HSE gives polar Pca2₁ ZrO2 containing Al on 6.25% of cation sites together with compensating O-site vacancies on 1.56% of O sites (no applied stress, random alloy modelled by one Zr30Al2O63 SQS, single-domain, axis convention: 1 the longest axis, 3 parallel to P on the fluorite-referenced branch) (remark: not checked against measurements) an elastic constant C11 of 293 GPa, an elastic constant C22 of 392 GPa, an elastic constant C33 of 401 GPa, an elastic constant C23 of 134 GPa, an elastic constant C13 of 88 GPa and an elastic constant C12 of 117 GPa.
r²SCAN+rVV10 predicts that wurtzite Al0.67Sc0.33N alloyed with La at 8.33% of the cation sites (single-domain (0001) epitaxial film, -2% biaxial strain, alloy modeled by one Al28Sc16La4N48 SQS) (remark: not checked against measurements) has an elastic constant C11 of 265 GPa, an elastic constant C12 of 148 GPa, an elastic constant C13 of 121 GPa, an elastic constant C33 of 244 GPa and an elastic constant C44 of 68 GPa.
DFT-LDA predicts that wurtzite AlN alloyed with La at 8.33% of the cation sites (single-domain (0001) epitaxial film, -2% biaxial strain, alloy modeled by one Al44La4N48 SQS) (remark: not checked against measurements) has an elastic constant C11 of 352 GPa, an elastic constant C12 of 166 GPa, an elastic constant C13 of 120 GPa, an elastic constant C33 of 368 GPa and an elastic constant C44 of 83 GPa.
r²SCAN+rVV10 predicts that polar Pca2₁ HfO2 containing La on 6.25% of cation sites together with compensating O-site vacancies on 1.56% of O sites ((001)-oriented film, ε = -2% (biaxial), one Hf30La2O63 special quasirandom structure, monodomain, x1 along the long cell axis, x3 along P referenced to fluorite) (remark: not checked against measurements) has an elastic constant C11 of 431 GPa, an elastic constant C22 of 376 GPa, an elastic constant C33 of 410 GPa, an elastic constant C23 of 148 GPa, an elastic constant C13 of 142 GPa and an elastic constant C12 of 182 GPa.
r²SCAN+rVV10 predicts that polar orthorhombic (Pca21) ZrO2 with S on 6.25% of the anion sites (stress-free, Zr32O60S4 cell, single domain, axis 1 the long one and 3 along the polarization as counted from fluorite) (remark: not checked against measurements) has an elastic constant C11 of 346 GPa, an elastic constant C22 of 321 GPa, an elastic constant C33 of 315 GPa, an elastic constant C23 of 122 GPa, an elastic constant C13 of 104 GPa and an elastic constant C12 of 165 GPa.
DFT-LDA predicts that polar Pca2₁ Hf0.5Zr0.5O2 containing Mg on 3.12% of cation sites together with compensating O-site vacancies on 1.56% of O sites ((111)-oriented film, ε = +2% (biaxial), one Zr16Hf15MgO63 special quasirandom structure, monodomain, x1 along the long cell axis, x3 along P referenced to fluorite) (remark: not checked against measurements) has an elastic constant C11 of 320 GPa, an elastic constant C22 of 381 GPa, an elastic constant C33 of 382 GPa, an elastic constant C23 of 123 GPa, an elastic constant C13 of 99 GPa and an elastic constant C12 of 125 GPa.
r²SCAN+rVV10 gives polar Pca2₁ ZrO2 containing Al on 6.25% of cation sites together with compensating O-site vacancies on 1.56% of O sites ((111)-oriented film, ε = 0% (biaxial), one Zr30Al2O63 special quasirandom structure, monodomain, x1 along the long cell axis, x3 along P referenced to fluorite) (remark: not checked against measurements) an elastic constant C11 of 317 GPa, an elastic constant C22 of 380 GPa, an elastic constant C33 of 389 GPa, an elastic constant C23 of 131 GPa, an elastic constant C13 of 101 GPa and an elastic constant C12 of 125 GPa.
GGA-PBEsol gives wurtzite Al0.75Sc0.25N with Gd on 4.17% of the cation sites (stress-free, one quasi-random Al34Sc12Gd2N48 cell, single domain) (remark: not checked against measurements) an elastic constant C11 of 294 GPa, an elastic constant C12 of 143 GPa, an elastic constant C13 of 126 GPa, an elastic constant C33 of 220 GPa and an elastic constant C44 of 92 GPa.
GGA-PBEsol predicts that wurtzite-type AlN with magnesium substituted on 25% and tantalum on 12.5% of the cation sites (cell and ions relaxed to zero stress, one Al30Mg12Ta6N48 SQS cell, single ferroelectric domain) (remark: not checked against measurements) has an elastic constant C11 of 286 GPa, an elastic constant C12 of 126 GPa, an elastic constant C13 of 110 GPa, an elastic constant C33 of 210 GPa and an elastic constant C44 of 86 GPa.
r²SCAN+rVV10 predicts that wurtzite-type GaN with zinc substituted on 8.33% and silicon on 8.33% of the cation sites (cell and ions relaxed to zero stress, one Ga40Zn4Si4N48 SQS cell, single ferroelectric domain) (remark: not checked against measurements) has an elastic constant C11 of 360 GPa, an elastic constant C12 of 136 GPa, an elastic constant C13 of 100 GPa, an elastic constant C33 of 395 GPa and an elastic constant C44 of 95 GPa.
GGA-PBEsol predicts that wurtzite AlN with Sc on 16.7% of the cation sites ((0001) film at -3% biaxial strain, one quasi-random Al40Sc8N48 cell, single domain) (remark: not checked against measurements) has an elastic constant C11 of 366 GPa, an elastic constant C12 of 173 GPa, an elastic constant C13 of 130 GPa, an elastic constant C33 of 346 GPa and an elastic constant C44 of 82 GPa.
GGA-PBEsol predicts that Ti-substituted Pca2₁ Hf0.5Zr0.5O2, 12.5% of cation sites ((001)-oriented film, ε = +2% (biaxial), one Hf14Zr14Ti4O64 special quasirandom structure, monodomain, x1 along the long cell axis, x3 along P referenced to fluorite) (remark: not checked against measurements) has an elastic constant C11 of 129 GPa, an elastic constant C22 of 324 GPa, an elastic constant C33 of 327 GPa, an elastic constant C23 of 92 GPa, an elastic constant C13 of 28 GPa and an elastic constant C12 of 21 GPa.